Relaxed structures from a DFT study of these cases:
- a Ge dangling bond (backed by two Si and one Ge) with N in place of the Ge near the interface of SiO2 on relaxed Si0.5Ge0.5(001)
- a Ge dangling bond (backed by two Si and one Ge) near the interface of SiO2 on relaxed Si0.5Ge0.5(001)

They can include metastable forms and reference structures, such as a clean host or a free molecule. Learned potentials proposed many of the starting structures, and made any amorphous part.

A periodic cell (Ge46H3NO72Si89), relaxed in r2SCAN:
211
Lattice="11.1006 0 0 0 11.1006 0 0.0499 0.6202 30.3851" pbc="T T T"
H 2.733 8.352 0.015
O 10.469 5.549 0.181
O 10.97 0.402 0.326
O 5.378 9.206 0.42
O 3.547 10.987 0.431
Ge 6.645 1.182 0.53
Ge 1.704 7.353 0.537
Si 4.704 4.814 0.704
Si 0.981 1.516 0.789
Si 6.624 6.331 0.76
Si 9.948 10.313 0.816
Si 9.524 4.465 0.936
Si 5.85 8.331 1.73
Si 2.722 0.352 1.81
Ge 5.624 2.956 1.924
Si 2.863 5.759 1.912
Ge 0.106 8.601 1.956
Si 8.237 0.187 2.057
Ge 10.979 3.05 2.127
Si 8.194 5.672 2.347
Ge 4.119 1.616 3.301
Si 1.446 4.406 3.334
Ge 4.232 7.212 3.259
Si 6.973 9.774 3.319
Si 1.533 9.937 3.317
Ge 9.721 7.208 3.375
Ge 9.592 1.596 3.481
Si 6.923 4.195 3.57
Ge 0.027 0.149 4.723
Ge 5.518 0.108 4.666
Si 2.772 3.011 4.73
Ge 0.015 5.742 4.746
Si 2.845 8.562 4.722
Ge 5.498 5.703 4.767
Si 8.353 8.551 4.792
Si 8.312 2.947 4.948
Ge 1.413 1.59 6.127
Ge 6.971 7.109 6.139
Ge 1.439 7.155 6.118
Si 4.142 9.91 6.148
Ge 6.912 1.49 6.18
Si 4.092 4.359 6.166
Si 9.709 4.381 6.197
Si 9.707 9.912 6.159
Si 2.764 0.164 7.53
Ge 5.518 2.977 7.537
Si 2.735 5.716 7.538
Ge 5.556 8.548 7.529
Ge 11.11 8.544 7.542
Ge 0.015 2.993 7.553
Si 8.309 5.722 7.566
Si 8.321 11.234 7.553
Ge 4.107 1.576 8.945
Ge 9.674 1.57 8.926
Si 6.934 4.344 8.938
Si 1.402 4.357 8.949
Ge 4.109 7.129 8.905
Ge 9.662 7.146 8.949
Si 1.407 9.906 8.941
Si 6.953 9.903 8.94
Si 2.761 2.998 10.335
Si 8.313 2.983 10.304
Ge 5.485 5.707 10.319
Ge 11.056 5.688 10.319
Si 2.76 8.524 10.319
Si 8.284 8.565 10.336
Ge 5.549 11.273 10.335
Ge 11.087 11.258 10.339
Ge 1.408 1.594 11.73
Ge 6.963 1.62 11.74
Si 9.649 4.324 11.715
Ge 1.379 7.085 11.703
Ge 6.898 7.141 11.692
Si 4.126 9.894 11.69
Si 9.631 9.931 11.727
Si 4.08 4.356 11.757
Si 8.244 5.696 13.029
Ge 11.02 8.492 13.034
Ge 11.068 2.985 13.135
Ge 5.573 3.073 13.136
Ge 5.48 8.534 13.125
Si 2.8 11.264 13.071
Si 2.647 5.644 13.171
Si 8.327 11.338 13.159
Si 1.338 9.886 14.313
Ge 9.611 7.012 14.431
Si 6.965 9.907 14.444
Ge 4.199 1.595 14.464
Ge 3.999 7.089 14.484
Ge 9.667 1.694 14.641
Si 6.944 4.488 14.575
Si 1.292 4.267 14.674
Si 2.525 8.467 15.755
Si 8.311 8.507 15.767
Ge 0.031 11.212 15.826
Si 2.746 2.845 15.945
Ge 5.7 11.32 15.87
Si 8.452 3.349 16.048
Ge 5.461 5.859 15.958
Ge 10.798 5.583 16.088
Ge 3.701 10.218 16.893
Si 1.961 0.811 17.023
Si 10.126 9.389 16.985
N 9.379 4.485 17.095
Si 0.679 7.641 17.11
Si 7.24 1.682 17.23
Si 4.233 4.212 17.221
Si 6.877 7.37 17.247
O 8.473 0.977 18.084
O 7.565 6.245 18.177
O 6.361 8.524 18.31
H 3.875 9.803 18.349
Si 5.447 2.53 18.417
O 3.384 5.056 18.386
O 9.77 9.817 18.543
Si 8.741 5.219 18.571
O 1.79 0.714 18.688
O 4.33 1.345 18.66
O 0.968 7.497 18.735
Si 8.942 11.03 19.227
O 9.847 6.151 19.308
Si 2.973 1.422 19.547
O 0.983 4.982 19.499
Si 2.505 4.506 19.632
O 2.476 2.927 19.672
Si 0.279 6.411 19.725
O 8.014 4.316 19.752
Si 6.564 9.153 19.79
O 7.572 10.416 19.84
O 5.773 2.987 19.944
O 9.887 0.676 20.327
O 5.126 9.656 20.366
Si 6.68 4.094 20.68
O 5.713 5.394 20.847
O 7.132 8.031 20.832
O 3.298 0.873 21.013
O 3.092 4.99 21.045
O 4 7.398 21.046
O 0.478 6.914 21.24
Si 4.329 5.889 21.525
Si 4.365 8.88 21.576
Si 10.493 11.399 21.79
O 10.021 9.873 22.003
O 0.999 11.418 21.999
O 6.997 3.481 22.144
O 3.041 9.643 22.08
Si 2.584 11.198 22.226
Si 6.908 7.974 22.439
Si 0.509 6.758 22.841
O 5.475 8.686 22.765
O 9.869 1.272 22.91
O 6.961 6.453 22.96
O 4.32 5.805 23.147
O 8.059 8.727 23.236
O 10.992 5.341 23.296
Si 9.616 9.063 23.327
O 1.985 6.932 23.465
O 10.634 7.848 23.498
O 3.121 0.619 23.657
Si 6.571 3.037 23.65
O 5.154 2.27 23.789
O 7.639 1.94 24.159
Si 9.246 1.93 24.243
Si 3.239 6.297 24.26
O 9.729 3.438 24.356
Si 7.16 5.902 24.473
O 6.572 4.391 24.559
Si 10.085 4.968 24.578
O 9.707 9.938 24.639
Si 4.09 1.426 24.678
O 8.749 5.859 24.735
O 2.798 5.038 25.158
O 3.896 7.414 25.228
O 3.171 2.478 25.48
O 6.467 6.943 25.513
O 9.696 1.193 25.608
O 4.772 11.56 25.806
O 10.923 5.163 25.938
Si 10.164 10.781 25.89
O 0.674 10.693 26.026
Si 3.196 3.9 26.223
Si 5.151 7.579 26.245
O 5.253 9.138 26.687
O 4.623 4.192 26.922
Si 4.538 10.55 27.071
O 9.495 10.166 27.227
O 2.943 10.339 27.267
O 2.16 3.874 27.442
Si 1.467 10.937 27.417
Si 10.641 5.073 27.518
O 4.937 6.714 27.6
O 1.399 1.407 27.726
O 9.139 5.591 27.854
O 10.824 3.541 28.059
Si 5.16 5.18 28.08
O 6.715 4.767 28.244
O 0.614 6.052 28.247
Si 1.204 2.897 28.278
O 5.05 11.13 28.521
Si 10.192 9.689 28.603
O 0.655 10.163 28.589
O 10.233 8.099 28.811
Si 7.985 5.436 28.973
O 4.418 5.023 29.514
Si 0.199 7.049 29.458
H 7.422 2.331 29.687
O 7.452 6.831 29.656
O 1.597 2.9 29.842
O 9.357 10.351 29.812
O 8.578 4.472 30.154
Si 5.063 11.274 30.163

A periodic cell (Ge46H3NO72Si89, charge +1, net moment 1 μB), relaxed in r2SCAN:
211
Lattice="11.1006 0 0 0 11.1006 0 0.0499 0.6202 30.3851" pbc="T T T"
H 2.739 8.359 0.014
O 10.486 5.545 0.181
O 10.979 0.402 0.335
O 5.379 9.204 0.416
O 3.552 10.987 0.43
Ge 6.648 1.177 0.516
Ge 1.707 7.354 0.516
Si 4.705 4.812 0.691
Si 6.631 6.327 0.748
Si 0.986 1.522 0.784
Si 9.95 10.314 0.804
Si 9.53 4.465 0.92
Si 5.854 8.331 1.722
Si 2.73 0.351 1.806
Ge 5.628 2.954 1.914
Si 2.861 5.759 1.901
Ge 0.11 8.596 1.946
Si 8.238 0.191 2.052
Ge 10.977 3.051 2.13
Si 8.202 5.674 2.34
Ge 4.229 7.212 3.245
Ge 4.124 1.62 3.292
Si 1.448 4.408 3.322
Si 6.979 9.774 3.308
Si 1.531 9.937 3.303
Ge 9.725 7.209 3.364
Ge 9.59 1.598 3.475
Si 6.926 4.197 3.553
Ge 0.031 0.149 4.722
Ge 5.523 0.108 4.664
Si 2.775 3.013 4.728
Ge 0.018 5.743 4.745
Si 2.846 8.562 4.718
Ge 5.499 5.71 4.76
Si 8.353 8.551 4.79
Si 8.309 2.95 4.949
Ge 1.416 1.592 6.119
Ge 6.972 7.109 6.131
Ge 1.442 7.158 6.11
Si 4.143 9.911 6.137
Ge 6.912 1.491 6.175
Si 4.096 4.362 6.155
Si 9.709 4.383 6.188
Si 9.71 9.912 6.15
Si 2.768 0.165 7.533
Ge 5.516 2.978 7.541
Si 2.741 5.719 7.542
Ge 5.556 8.547 7.532
Ge 11.111 8.544 7.546
Ge 0.016 2.992 7.554
Si 8.309 5.724 7.57
Si 8.324 11.234 7.557
Ge 4.108 1.576 8.945
Ge 9.675 1.572 8.923
Si 6.933 4.346 8.934
Si 1.404 4.358 8.943
Ge 4.111 7.132 8.904
Ge 9.663 7.148 8.946
Si 1.409 9.907 8.937
Si 6.952 9.904 8.936
Si 2.761 2.998 10.343
Si 8.312 2.983 10.311
Ge 5.487 5.708 10.33
Ge 11.06 5.689 10.325
Si 2.759 8.525 10.329
Si 8.283 8.565 10.343
Ge 5.551 11.274 10.345
Ge 11.089 11.26 10.346
Ge 1.409 1.594 11.734
Ge 6.963 1.621 11.743
Si 9.65 4.325 11.715
Ge 1.38 7.086 11.707
Ge 6.896 7.146 11.696
Si 4.126 9.895 11.693
Si 9.631 9.933 11.727
Si 4.079 4.357 11.759
Si 8.245 5.698 13.037
Ge 11.019 8.491 13.044
Ge 11.067 2.986 13.144
Ge 5.572 3.072 13.147
Ge 5.478 8.534 13.137
Si 2.801 11.265 13.081
Si 2.647 5.644 13.182
Si 8.328 11.339 13.168
Si 1.34 9.886 14.317
Ge 9.609 7.013 14.437
Si 6.965 9.908 14.449
Ge 4.198 1.594 14.473
Ge 3.997 7.089 14.492
Ge 9.668 1.691 14.648
Si 6.944 4.491 14.579
Si 1.291 4.267 14.681
Si 2.523 8.467 15.764
Si 8.309 8.507 15.774
Ge 0.032 11.208 15.834
Ge 5.7 11.319 15.879
Si 2.747 2.845 15.953
Ge 5.461 5.858 15.967
Si 8.451 3.351 16.056
Ge 10.793 5.581 16.1
Ge 3.702 10.217 16.903
Si 1.962 0.809 17.031
Si 10.123 9.387 16.994
N 9.379 4.487 17.095
Si 0.678 7.641 17.119
Si 7.242 1.682 17.24
Si 4.233 4.212 17.231
Si 6.876 7.372 17.258
O 8.479 0.974 18.078
O 7.566 6.24 18.172
O 6.361 8.527 18.313
Si 5.444 2.526 18.428
O 3.381 5.062 18.383
H 3.881 9.799 18.356
O 9.764 9.814 18.547
Si 8.741 5.218 18.581
O 1.79 0.71 18.691
O 4.329 1.34 18.661
O 0.969 7.499 18.738
Si 8.94 11.03 19.232
O 9.848 6.154 19.306
O 0.983 4.985 19.497
Si 2.971 1.422 19.552
Si 2.505 4.509 19.633
O 2.477 2.929 19.652
Si 0.28 6.413 19.732
O 8.013 4.311 19.753
Si 6.561 9.157 19.797
O 7.563 10.425 19.836
O 5.773 2.985 19.95
O 9.886 0.677 20.325
O 5.119 9.655 20.364
Si 6.68 4.094 20.687
O 5.715 5.395 20.845
O 7.133 8.038 20.836
O 3.292 0.88 21.018
O 3.096 4.985 21.043
O 3.997 7.397 21.044
O 0.482 6.918 21.241
Si 4.329 5.89 21.526
Si 4.359 8.879 21.576
Si 10.487 11.395 21.791
O 10.015 9.868 21.995
O 0.993 11.418 21.999
O 6.997 3.481 22.15
O 3.035 9.643 22.076
Si 2.577 11.197 22.229
Si 6.906 7.978 22.444
Si 0.508 6.76 22.844
O 5.47 8.687 22.765
O 9.855 1.264 22.908
O 6.959 6.456 22.961
O 4.319 5.804 23.147
O 8.055 8.732 23.244
O 10.994 5.34 23.291
Si 9.613 9.062 23.325
O 1.984 6.935 23.467
O 10.628 7.846 23.498
O 3.116 0.616 23.659
Si 6.565 3.038 23.656
O 5.145 2.276 23.791
O 7.628 1.936 24.164
Si 9.236 1.928 24.239
O 9.72 3.436 24.338
Si 3.237 6.297 24.259
Si 7.161 5.902 24.473
O 6.57 4.392 24.562
Si 10.082 4.962 24.568
O 9.718 9.944 24.633
Si 4.084 1.426 24.676
O 8.751 5.859 24.733
O 2.795 5.037 25.156
O 3.896 7.411 25.23
O 3.162 2.472 25.484
O 6.47 6.942 25.516
O 9.693 1.198 25.608
O 4.768 11.558 25.803
O 10.922 5.144 25.93
Si 10.165 10.787 25.884
O 0.675 10.706 26.031
Si 3.192 3.898 26.218
Si 5.153 7.578 26.242
O 5.253 9.136 26.689
O 4.62 4.187 26.918
Si 4.536 10.547 27.063
O 9.494 10.166 27.221
O 2.942 10.337 27.274
O 2.16 3.877 27.442
Si 1.468 10.937 27.421
Si 10.641 5.067 27.507
O 4.94 6.714 27.601
O 1.404 1.404 27.751
O 9.14 5.589 27.848
O 10.825 3.543 28.069
Si 5.158 5.177 28.07
O 6.711 4.76 28.247
O 0.611 6.056 28.233
Si 1.206 2.901 28.279
O 5.051 11.129 28.516
Si 10.189 9.688 28.593
O 0.653 10.156 28.59
O 10.221 8.1 28.82
Si 7.984 5.433 28.96
Si 0.195 7.048 29.442
O 4.415 5.021 29.509
O 7.457 6.83 29.65
H 7.43 2.339 29.683
O 1.599 2.914 29.848
O 9.356 10.356 29.807
O 8.579 4.474 30.149
Si 5.064 11.269 30.15

A periodic cell (Ge46H3NO72Si89), relaxed in r2SCAN:
211
Lattice="11.1006 0 0 0 11.1006 0 0.0499 0.6202 30.3851" pbc="T T T"
H 2.764 8.348 0.02
O 10.578 5.442 0.202
O 10.992 0.434 0.304
O 5.369 9.214 0.422
O 3.542 11.001 0.419
Ge 6.644 1.186 0.52
Ge 1.74 7.354 0.557
Si 4.715 4.815 0.707
Si 0.982 1.553 0.814
Si 6.627 6.34 0.76
Si 9.959 10.341 0.765
Si 9.538 4.443 0.946
Si 5.847 8.337 1.729
Si 2.725 0.367 1.803
Ge 5.635 2.959 1.924
Si 2.878 5.752 1.925
Ge 0.109 8.619 1.926
Si 8.246 0.185 2.035
Ge 10.96 3.035 2.179
Si 8.21 5.684 2.334
Ge 4.126 1.622 3.297
Si 1.447 4.408 3.341
Ge 4.241 7.211 3.265
Si 6.981 9.778 3.307
Si 1.532 9.946 3.304
Ge 9.733 7.222 3.361
Ge 9.579 1.573 3.503
Si 6.94 4.204 3.56
Ge 0.03 0.141 4.729
Ge 5.525 0.112 4.659
Si 2.777 3.013 4.73
Ge 0.019 5.754 4.741
Si 2.844 8.568 4.712
Ge 5.512 5.704 4.765
Si 8.359 8.555 4.782
Si 8.309 2.949 4.952
Ge 1.416 1.592 6.124
Ge 6.979 7.114 6.134
Ge 1.441 7.163 6.115
Si 4.145 9.914 6.137
Ge 6.908 1.495 6.182
Si 4.099 4.362 6.16
Si 9.712 4.386 6.19
Si 9.709 9.909 6.16
Si 2.768 0.166 7.525
Ge 0.018 2.998 7.546
Ge 5.516 2.98 7.538
Si 2.74 5.721 7.529
Ge 11.111 8.545 7.543
Ge 5.558 8.552 7.521
Si 8.322 11.239 7.548
Si 8.313 5.725 7.562
Ge 4.106 1.578 8.944
Ge 9.676 1.575 8.919
Si 6.935 4.349 8.932
Si 1.407 4.361 8.941
Ge 4.111 7.133 8.898
Ge 9.665 7.147 8.948
Si 1.409 9.91 8.937
Si 6.954 9.907 8.933
Si 2.761 3 10.33
Si 8.314 2.988 10.296
Ge 5.485 5.711 10.313
Ge 11.063 5.69 10.314
Si 2.76 8.526 10.314
Si 8.284 8.569 10.329
Ge 5.55 11.276 10.33
Ge 11.088 11.263 10.333
Ge 1.408 1.597 11.726
Ge 6.964 1.625 11.731
Si 9.653 4.327 11.703
Si 4.079 4.359 11.75
Ge 1.379 7.09 11.702
Ge 6.897 7.148 11.685
Si 4.126 9.896 11.683
Si 9.631 9.935 11.72
Si 8.25 5.703 13.011
Ge 11.017 8.496 13.032
Ge 11.065 2.987 13.127
Ge 5.571 3.076 13.127
Ge 5.478 8.538 13.121
Si 2.799 11.263 13.063
Si 2.649 5.647 13.168
Si 8.328 11.343 13.151
Si 1.339 9.886 14.311
Ge 9.601 7.019 14.428
Si 6.962 9.918 14.435
Ge 4.197 1.594 14.452
Ge 4.003 7.089 14.483
Ge 9.668 1.693 14.635
Si 6.954 4.494 14.55
Si 1.286 4.271 14.665
Si 2.522 8.464 15.754
Si 8.302 8.521 15.764
Ge 0.033 11.215 15.826
Si 2.739 2.842 15.925
Ge 5.487 5.863 15.942
Ge 5.698 11.326 15.866
Si 8.445 3.352 16.029
Ge 10.79 5.587 16.079
Ge 3.7 10.215 16.889
Si 1.965 0.813 17.023
Si 10.122 9.392 16.981
N 9.364 4.486 17.078
Si 0.671 7.641 17.111
Si 7.251 1.687 17.227
Si 4.262 4.188 17.164
Si 6.875 7.395 17.26
O 8.509 0.994 18.055
O 7.601 6.291 18.181
O 3.462 5.062 18.34
O 6.346 8.528 18.34
H 3.871 9.791 18.343
Si 5.443 2.515 18.398
O 9.754 9.814 18.539
Si 8.732 5.212 18.557
O 1.802 0.725 18.69
O 4.364 1.3 18.675
O 0.946 7.486 18.738
Si 8.94 11.042 19.208
O 1.022 4.929 19.323
O 9.86 6.083 19.329
Si 2.999 1.413 19.548
O 2.558 2.935 19.64
Si 2.55 4.509 19.555
O 7.963 4.318 19.718
Si 0.307 6.327 19.68
Si 6.55 9.199 19.804
O 7.546 10.471 19.804
O 5.685 3.072 19.907
O 9.877 0.666 20.326
O 5.115 9.714 20.379
Si 6.626 4.144 20.648
O 5.702 5.468 20.86
O 7.142 8.13 20.887
O 3.27 0.888 21.032
O 3.073 5.047 20.973
O 3.979 7.462 21.008
O 0.587 6.69 21.216
Si 4.288 5.954 21.489
Si 4.338 8.929 21.574
Si 10.46 11.37 21.792
O 10.064 9.816 21.97
O 0.959 11.462 22.023
O 6.934 3.505 22.103
O 2.997 9.662 22.076
Si 2.541 11.216 22.239
Si 6.899 8.091 22.494
Si 0.421 6.569 22.808
O 5.43 8.74 22.783
O 9.747 1.19 22.907
O 7.008 6.566 22.994
O 4.225 5.885 23.106
O 10.323 7.55 23.219
O 10.965 5.13 23.294
O 8.011 8.929 23.298
Si 9.62 8.975 23.265
Si 6.471 3.087 23.604
O 1.82 6.892 23.565
O 3.07 0.613 23.68
O 5.094 2.252 23.745
O 7.587 2.079 24.156
Si 9.163 1.833 24.267
Si 3.164 6.308 24.265
O 6.362 4.455 24.475
Si 7.116 5.892 24.463
O 9.896 3.214 24.588
Si 10.083 4.8 24.614
O 10.116 9.64 24.614
Si 4.061 1.415 24.679
O 8.68 5.596 24.722
O 2.819 5.016 25.159
O 3.861 7.415 25.222
O 9.373 0.865 25.534
O 3.164 2.461 25.514
O 6.462 6.944 25.523
O 4.774 11.55 25.789
O 10.916 5.2 25.934
Si 10.174 10.619 25.857
O 0.644 10.913 26.08
Si 3.21 3.892 26.239
Si 5.125 7.571 26.235
O 5.223 9.129 26.683
O 4.643 4.167 26.933
Si 4.521 10.55 27.06
O 9.535 9.92 27.168
O 2.922 10.366 27.246
O 2.183 3.897 27.465
Si 10.656 5.104 27.517
Si 1.464 10.995 27.465
O 4.911 6.701 27.587
O 1.472 1.431 27.907
O 9.157 5.619 27.866
O 10.846 3.571 28.06
Si 5.169 5.175 28.079
O 6.731 4.787 28.233
O 0.634 6.093 28.226
Si 1.228 2.952 28.34
O 5.039 11.124 28.512
Si 10.203 9.629 28.605
O 0.657 10.125 28.571
Si 7.995 5.453 28.974
O 10.226 8.072 28.972
O 4.436 5.019 29.518
Si 0.245 7.018 29.502
H 7.418 2.343 29.678
O 7.454 6.844 29.657
O 9.366 10.413 29.744
O 1.58 3.029 29.912
O 8.583 4.484 30.153
Si 5.057 11.278 30.153

A periodic cell (Ge46H3NO72Si89, charge -2), relaxed in r2SCAN:
211
Lattice="11.1006 0 0 0 11.1006 0 0.0499 0.6202 30.3851" pbc="T T T"
O 10.61 5.402 0.142
O 10.985 0.43 0.302
O 5.368 9.231 0.432
O 3.547 11.028 0.406
Ge 6.663 1.197 0.524
Ge 1.743 7.361 0.529
Si 4.727 4.818 0.711
Si 6.626 6.356 0.748
Si 0.978 1.544 0.816
Si 9.951 10.346 0.783
Si 9.541 4.448 0.908
Si 5.862 8.348 1.733
Si 2.739 0.381 1.804
Ge 5.662 2.974 1.928
Si 2.894 5.768 1.908
Ge 0.128 8.629 1.916
Si 8.259 0.202 2.054
Ge 10.966 3.05 2.159
Si 8.235 5.706 2.3
Ge 4.153 1.631 3.292
Si 1.473 4.418 3.319
Ge 4.266 7.219 3.258
Ge 9.763 7.23 3.349
Si 7.003 9.782 3.309
Si 1.562 9.953 3.295
Ge 9.61 1.587 3.507
Si 6.984 4.221 3.547
Ge 5.561 0.127 4.654
Ge 0.072 0.157 4.726
Si 2.812 3.032 4.717
Ge 0.065 5.771 4.723
Si 2.88 8.582 4.706
Ge 5.556 5.719 4.756
Si 8.399 8.569 4.775
Si 8.351 2.972 4.949
Ge 1.464 1.611 6.117
Ge 7.028 7.126 6.129
Ge 1.487 7.177 6.109
Si 4.188 9.928 6.128
Ge 6.953 1.51 6.173
Si 4.145 4.375 6.152
Si 9.773 4.407 6.17
Si 9.755 9.921 6.155
Si 2.825 0.188 7.515
Si 8.377 0.16 7.541
Ge 0.073 3.027 7.535
Ge 5.572 2.996 7.532
Si 2.797 5.74 7.524
Si 8.389 5.744 7.543
Ge 0.066 8.564 7.541
Ge 5.612 8.573 7.51
Ge 4.166 1.592 8.942
Ge 9.739 1.601 8.903
Si 1.467 4.382 8.938
Si 7.033 4.355 8.902
Ge 4.182 7.147 8.89
Ge 9.728 7.163 8.948
Si 1.473 9.935 8.927
Si 7.014 9.923 8.926
Si 2.831 3.025 10.323
Si 8.394 3.005 10.299
Ge 0.027 5.709 10.322
Ge 5.605 5.724 10.264
Si 2.83 8.55 10.297
Si 8.354 8.594 10.324
Ge 0.061 11.305 10.316
Ge 5.621 11.296 10.331
Ge 1.468 1.638 11.732
Ge 7.05 1.63 11.738
Si 9.73 4.338 11.724
Si 4.216 4.384 11.681
Ge 1.459 7.124 11.687
Ge 6.995 7.143 11.68
Si 4.199 9.907 11.681
Si 9.704 9.985 11.692
Ge 11.068 8.539 12.992
Si 2.866 11.289 13.049
Ge 5.662 3.103 13.11
Si 2.811 5.668 13.064
Si 8.352 5.728 13.05
Ge 5.57 8.534 13.1
Si 8.428 0.268 13.173
Ge 0.065 3.04 13.171
Si 1.398 9.91 14.285
Ge 4.293 1.6 14.433
Ge 9.779 7.025 14.432
Si 7.067 9.874 14.425
Ge 4.079 7.114 14.467
Si 1.48 4.413 14.565
Si 7.032 4.495 14.57
Ge 9.716 1.769 14.686
Si 2.589 8.501 15.734
Si 8.404 8.47 15.781
Ge 0.076 11.23 15.8
Ge 5.716 11.224 15.819
Si 2.827 2.89 15.864
Ge 5.541 5.862 15.94
Ge 11.01 5.588 15.994
Si 8.32 3.258 16.17
Ge 3.732 10.234 16.836
Si 2.017 0.855 16.962
Si 0.785 7.626 16.998
Si 10.23 9.372 16.97
Si 7.17 1.51 17.145
Si 4.316 4.192 17.19
Si 6.923 7.362 17.288
N 8.76 3.994 17.584
O 8.418 0.803 17.991
O 7.504 6.303 18.34
O 6.33 8.549 18.3
H 3.904 9.84 18.299
Si 5.511 2.503 18.394
O 3.47 5.025 18.378
O 9.839 9.771 18.543
O 1.826 0.774 18.635
O 4.392 1.332 18.729
Si 8.574 5.137 18.742
O 0.982 7.416 18.658
O 9.824 6.079 19.239
Si 8.935 10.953 19.177
O 0.97 4.864 19.278
Si 3.003 1.421 19.54
Si 2.497 4.495 19.553
Si 0.262 6.287 19.57
O 2.575 2.932 19.744
Si 6.524 9.14 19.792
O 5.867 3.04 19.891
O 7.597 10.342 19.87
O 7.99 4.585 20.194
O 9.834 0.644 20.301
O 5.095 9.684 20.384
Si 6.575 4.161 20.791
O 5.535 5.4 20.921
O 7.035 8.021 20.876
O 3.222 0.842 21.024
O 2.909 5.085 20.998
O 3.89 7.458 21.033
O 0.519 6.658 21.14
Si 4.151 5.942 21.512
Si 4.291 8.92 21.571
Si 10.392 11.378 21.774
O 9.994 9.832 21.998
O 0.892 11.458 22.038
O 2.954 9.654 22.1
O 6.777 3.48 22.244
Si 2.478 11.204 22.23
Si 6.815 8.017 22.477
Si 0.355 6.54 22.722
O 5.368 8.707 22.793
O 9.667 1.208 22.887
O 6.894 6.502 23.023
O 4.133 5.861 23.136
O 10.288 7.543 23.175
Si 9.546 8.943 23.249
O 10.876 5.117 23.251
O 7.942 8.85 23.266
O 1.731 6.846 23.547
O 2.986 0.612 23.686
Si 6.394 3.058 23.735
O 5.002 2.259 23.868
O 7.506 2.009 24.244
Si 9.1 1.822 24.264
Si 3.068 6.288 24.273
Si 7.049 5.88 24.505
O 9.77 3.239 24.568
O 6.341 4.424 24.622
Si 10.009 4.817 24.581
O 9.975 9.574 24.644
Si 3.949 1.388 24.723
O 8.63 5.651 24.739
O 2.757 4.995 25.183
O 3.757 7.403 25.237
O 9.418 0.871 25.526
O 6.381 6.95 25.544
O 3.043 2.421 25.572
O 4.675 11.514 25.815
O 10.871 5.18 25.899
Si 10.127 10.576 25.855
O 0.617 10.776 26.071
Si 5.027 7.55 26.243
Si 3.139 3.869 26.261
O 5.122 9.1 26.723
O 4.579 4.111 26.959
Si 4.46 10.537 27.103
O 9.473 9.94 27.195
O 2.866 10.395 27.349
O 2.114 3.906 27.487
Si 10.613 5.144 27.484
Si 1.385 10.986 27.474
O 4.813 6.658 27.582
O 1.292 1.443 27.829
O 9.114 5.663 27.828
O 10.782 3.631 28.088
Si 5.123 5.144 28.077
O 0.593 6.163 28.149
O 6.7 4.8 28.202
Si 1.143 2.956 28.333
O 5.043 11.124 28.52
Si 10.138 9.641 28.633
O 0.59 10.138 28.603
Si 7.961 5.476 28.944
O 10.176 8.085 29.006
O 4.43 4.986 29.533
Si 0.234 7.037 29.472
O 7.422 6.865 29.624
H 7.44 2.336 29.673
O 9.312 10.426 29.775
O 1.562 2.985 29.886
O 8.563 4.51 30.118
Si 5.067 11.293 30.163
H 2.81 8.972 30.355
